We ran r²SCAN+rVV10 on the etch step (*Si)SiF3 + HF(g) → *SiH + SiF4(g) (HF breaking the last Si-Si back bond; once the site has reacted with 2 HF) on Si(110) with a monolayer of H (one on each outermost Si atom) (simulation cell of 1.25 nm²) (remark: this method missed its lab check on barriers; may include the relief of strain in an etched pit) and found that its activation energy of the reverse reaction starting from the adsorbed products is 4.14 eV.